## reaction Ir(EtCp)(chd)* → Ir(cyclo[C(CHCH3)CHCHCHCH])(chd)* + H* on Ir(211) precovered with 7.7 CO per nm², 1.82 nm² cell, chd: 1,3-cyclohexadiene
rev-vdW-DF2 results
remark: this method missed its lab check on clean surfaces' barriers; an adsorbate's ring lies on the surface, and has nearly left its metal; the barrier may be far too high, as the path may not begin at the reactant's lowest pose
forward activation barrier from the adsorbed reactant: 1.43 eV

## reaction RhCl(CO)2* → Rh(CO)2* + Cl* on Si-terminated MnP-type RhSi(011) (axes b < a < c) precovered with 3.8 N(CH3)2 per nm², simulation cell of 1.58 nm² in the surface plane
rev-vdW-DF2 results
remark: this method missed its lab check on clean surfaces' barriers; the saddle has no imaginary mode on a rigid slab
forward activation barrier from the adsorbed reactant: 0.31 eV
saddle-point energy with respect to the gaseous reactant: -3.02 eV
ETS(covered) − ETS(clean), both relative to the gas phase: 0.34 eV

## bond scission of adsorbed CH2NH that gives CH2* and NH* on the Al-terminated (10-11) surface of Ni2Al3
rev-vdW-DF2 results
remark: this method missed its lab check
forward activation barrier from the adsorbed reactant: 1.38 eV
saddle-point energy with respect to the gaseous reactant: -1.24 eV

## the reaction Cu(hfac)(cod)* → Cu(cyclo[CH2CH2CHCHCH2CHCHCH])(hfac)* + H* on Al-terminated θ-CuAl2(001) precovered with 13.7 H per nm², 1.83 nm² cell, cod: 1,5-cyclooctadiene, hfac: hexafluoroacetylacetonate
RPBE//rev-vdW-DF2 results
remark: the surface itself rearranges; the layer rearranges into a higher form than its reference, and a lower one may exist; an adsorbed state may be short-lived; it may split as it lands; may include a further rebuilding of the surface
forward activation barrier from the adsorbed reactant: 2.04 eV

## the reaction Al(CH3)2Cl* → Al(CH3)Cl* + CH3* on Al/Sc-terminated Al3Sc(111) precovered with 2.5 Me-amd per nm², 2.03 nm² cell, Me-amd: N,N'-dimethylacetamidinate
rev-vdW-DF2 results
remark: this method missed its lab check on clean surfaces' barriers; the layer rearranges into a higher form than its reference, and a lower one may exist
forward activation barrier from the adsorbed reactant: 0.71 eV
saddle-point energy with respect to the gaseous reactant: -0.49 eV

## CH3C(C)O* → CH3CO* + C* on Pt(111)
rev-vdW-DF2 results
remark: this method missed its lab check
forward activation barrier from the adsorbed reactant: 1.02 eV

## reaction Ru(C2H5)Cp(CO)2* → Ru(C2H4)Cp(CO)2* + H* on Ru(10-15) precovered with 1.8 (Cp) per nm², simulation cell of 1.69 nm² in the surface plane
optB88-vdW//rev-vdW-DF2 results
remark: the same calculation in rev-vdW-DF2 missed its lab check on clean surfaces' barriers; the barrier may be far too high, as the path may not begin at the reactant's lowest pose
forward activation barrier from the adsorbed reactant: 1.28 eV
saddle-point energy with respect to the gaseous reactant: -1.91 eV

## the reaction Si2H6* → 2 SiH3* on Ni/Si-terminated NiSi(111) precovered with 1.9 (Cp) per nm², 1.54 nm² cell
RPBE//rev-vdW-DF2 results
remark: only an estimate, as no saddle converged; the reactant is unbound in this method, so this means little
forward activation barrier from the adsorbed reactant: 0.64 eV

## the reaction AlH(CH3)2* → Al(CH3)2* + H* on Al/Ni-terminated NiAl(110) precovered with 2.4 acac per nm², 1.64 nm² cell, acac: acetylacetonate
rev-vdW-DF2 results
remark: this method missed its lab check on clean surfaces' barriers; an adsorbed state may be short-lived
forward activation barrier from the adsorbed reactant: 0.02 eV

## the reaction AlH3(N(CH3)3)* → AlH2(N(CH3)3)* + H* on Al/Rh-terminated RhAl(110) precovered with 3.0 PF3 per nm², 1.01 nm² cell
r²SCAN+rVV10//rev-vdW-DF2 results
remark: the same calculation in rev-vdW-DF2 missed its lab check on clean surfaces' barriers
forward activation barrier from the adsorbed reactant: 0.05 eV
saddle-point energy with respect to the gaseous reactant: -3.43 eV
ETS(covered) − ETS(clean), both relative to the gas phase: 0.12 eV

## dissociation of Ru(CH3C(CH2)CH3)Cl3* into RuCl3* and CH3C(CH2)CH3* on Al/Ru-terminated RuAl(110)
optB88-vdW//rev-vdW-DF2 results
remark: the same calculation in rev-vdW-DF2 missed its lab check; the barrier may be far too high, as the path may not begin at the reactant's lowest pose
forward activation barrier from the adsorbed reactant: 0.41 eV

## the reaction Rh(acac)(CO)2* → Rh(CO)2* + acac* on Rh(111) precovered with 11.4 Al per nm², 1.57 nm² cell, acac: acetylacetonate
rev-vdW-DF2 results
remark: this method missed its lab check on clean surfaces' barriers; the surface itself rearranges; a bond is so stretched that an adsorbate may be little more than its pieces; it may split as it lands; the layer has a lower arrangement that the search missed; the barrier may be far too high, as the path may not begin at the reactant's lowest pose; the layer rearranges into a higher form than its reference, and a lower one may exist; the search may have missed a lower arrangement of the layer
forward activation barrier from the adsorbed reactant: 0.47 eV

## the reaction Si2Cl6* → 2 SiCl3* on Si-terminated NbSi2(10-12) precovered with 5.2 Br per nm², 1.53 nm² cell
optB88-vdW//rev-vdW-DF2 results
remark: the same calculation in rev-vdW-DF2 missed its lab check on clean surfaces' barriers; the surface itself rearranges; the barrier may be too low, as DFT didn't follow the whole path
forward activation barrier from the adsorbed reactant: 1.55 eV

## cleavage of cyclo[C(CH3)CH2CH2CH2CH]* to cyclo[C(CH3)CH2CH2CHCH]* + H* on HfSi(210), Si termination, with axis lengths b < c < a
r²SCAN+rVV10//rev-vdW-DF2 results
remark: the same calculation in rev-vdW-DF2 missed its lab check
forward activation barrier from the adsorbed reactant: 0.96 eV
saddle-point energy with respect to the gaseous reactant: -0.04 eV

## reaction Mo((CH3)3CN)2(N(CH3)2)2* → Mo((CH3)3CN)(N(CH3)2)2* + (CH3)3CN* on Si-terminated tetragonal MoSi2(112) precovered with 19.4 Mo per nm², simulation cell of 1.65 nm² in the surface plane
RPBE//rev-vdW-DF2 results
remark: an adsorbed state may be short-lived; only an estimate, as no saddle converged
forward activation barrier from the adsorbed reactant: 0.21 eV

## Co(CH2CHCH)(CO)3* → Co(CO)3* + CH2CHCH* on Co/Si-terminated CoSi2(110)
r²SCAN+rVV10//rev-vdW-DF2 results
remark: the same calculation in rev-vdW-DF2 missed its lab check; further bonds break past the saddle
forward activation barrier from the adsorbed reactant: 0.38 eV

## reaction HI* → H* + I* on Ni-terminated δ-Ni2Si(100) (axes b < a < c) precovered with 6.7 I per nm², simulation cell of 1.05 nm² in the surface plane
r²SCAN+rVV10//rev-vdW-DF2 results
remark: the same calculation in rev-vdW-DF2 missed its lab check on clean surfaces' barriers; the barrier may be too high, as the path starts above the reactants' lowest state; the saddle is mainly another motion than the bond's breaking
forward activation barrier from the adsorbed reactant: 0.10 eV
activation energy of the reverse reaction from the separately adsorbed products: 1.11 eV

## the reaction AlH(CH3)2* → AlH(CH3)* + CH3* on Al-terminated γ-TiAl(110) precovered with 10.2 CH3 per nm², 1.37 nm² cell
optB88-vdW//rev-vdW-DF2 results
remark: the same calculation in rev-vdW-DF2 missed its lab check on clean surfaces' barriers; the surface itself rearranges; an adsorbed state may be short-lived; it may split as it lands; the layer has a lower arrangement that the search missed; the layer rearranges into a higher form than its reference, and a lower one may exist; may include a further rebuilding of the surface
forward activation barrier from the adsorbed reactant: 3.09 eV

## reaction AlCpCl2* → AlCpCl* + Cl* on Al/Cu-terminated η2-CuAl(001) (axes b < c < a)
RPBE//rev-vdW-DF2 results
forward activation barrier from the adsorbed reactant: 0.10 eV
saddle-point energy with respect to the gaseous reactant: -0.87 eV

## decomposition of surface-bound CH3CH(CH3)OH to surface-bound CH3CH(CH3)O and H on Mo(110) with 2.9 coadsorbed (CH3)3CN per nm², simulation cell of 1.75 nm² in the surface plane
RPBE//rev-vdW-DF2 results
remark: the reactant is unbound in this method, so this means little
forward activation barrier from the adsorbed reactant: 0.52 eV

## reaction CO2* → CO* + O* on Ru/Si-terminated CsCl-type RuSi(110) precovered with 6.2 CO per nm², simulation cell of 0.97 nm² in the surface plane
r²SCAN+rVV10//rev-vdW-DF2 results
remark: the same calculation in rev-vdW-DF2 missed its lab check on clean surfaces' barriers
forward activation barrier from the adsorbed reactant: 0.09 eV
activation energy of the reverse reaction from the separately adsorbed products: 1.10 eV
ETS(covered) − ETS(clean), both relative to the gas phase: -0.22 eV

## SiH3SiH* → SiH3* + SiH* on Si/Ti-terminated Ti5Si3(0001)
rev-vdW-DF2 results
remark: this method missed its lab check; the program warned about an electronic state; an earlier saddle may be higher
forward activation barrier from the adsorbed reactant: 0.23 eV

## the reaction Al(CH3CH(CH2)CH3)Cl2* → Al(CH3CH(CH2)CH3)Cl* + Cl* on Al-terminated D023-ZrAl3(110)
r²SCAN+rVV10//rev-vdW-DF2 results
remark: the same calculation in rev-vdW-DF2 missed its lab check
forward activation barrier from the adsorbed reactant: 0.15 eV
saddle-point energy with respect to the gaseous reactant: -2.03 eV

## the reaction SiH3CH3* → SiH2CH3* + H* on Co/Si-terminated CoSi(100) precovered with 13.7 Si per nm², 1.17 nm² cell
optB88-vdW//rev-vdW-DF2 results
remark: the same calculation in rev-vdW-DF2 missed its lab check on clean surfaces' barriers
forward activation barrier from the adsorbed reactant: 0.72 eV
activation energy of the reverse reaction from the separately adsorbed products: 1.73 eV
saddle-point energy with respect to the gaseous reactant: 0.30 eV